amorphous In-Ga-Zn-O (In:Ga:Zn = 2:1:3), In atom (bonded to 4 O; 2.76 Å from the defect) at interstitial H (charge -1; as H on metal; nearest metals In at 1.8 Å, Zn at 2.4 Å, Zn at 2.5 Å, In at 2.8 Å and Zn at 3.0 Å) | r2SCAN (remark: such values missed their lab check, which had only other elements; a learned potential made the glass; usually not the lowest form at this charge) | ¹¹⁵In NQCC (C_Q): 279 MHz | quadrupole asymmetry parameter η: 0.82
gas-phase dissociative electron attachment e⁻ + ZrCp(NMe2) → Zr(NMe2)⁻ + Cp | CCSD(T)//ωB97X-D3(BJ) (remark: not checked against measurements) | thermodynamic threshold (T = 0 K): 3.99 eV
α-Al2O3 (R-3c), Zn on Al's site next to a vacancy of O, charge 0, spin 1/2, about C1 symmetry, nucleus: O with 3 Al at 1.80 to 1.94 Å and 1 Zn at 2.17 Å, 2.17 Å from the atom with the most spin | PBEsol on HSE06 geometries | isotropic ¹⁷O hyperfine constant A_iso: -22.7 MHz | anisotropic part b of the ¹⁷O hyperfine interaction (A∥ = a_iso + 2b): -5.51 MHz | Voronoi atomic spin population ρ: 0.035 electrons
amorphous In-Ga-Zn-O (In:Ga:Zn = 1:2:1), In atom (bonded to 6 O at 2.11 to 2.38 Å) (the higher in coupling of 2 such), non-defective cell, melt-quench realization 7 | LAK on r2SCAN geometries (remark: such values missed their lab check, which had only other elements; a learned potential made the glass; the sign means little, as η is near 1) | ¹¹⁵In NQCC (C_Q): 169 MHz